Simulation summary

Compound; Space group; Theory; Energy relative to the R3 order [meV/atom]
ordered Ga0.5Al1.5O3; #155; SevenNet-0+D3(BJ) (machine-learned potential); 6.654